DFT results

Compound, Space group, Case, Functional, Volume [Å³ per atom]
PbSi5Ge6, P3m1, +3% [0001] uniaxial strain, DFT (PBE), 23.8
SnCd2MgO4, Amm2, +2% [010] uniaxial strain, r2SCAN+D3(BJ), 15.0
PbGe4Se3Te2, R3m, +2.4% biaxial strain in the (0001) plane, SevenNet-0 (machine-learned potential), 27.7
Hf2CdMgO6, R3, -, DFT (PBEsol), 12.1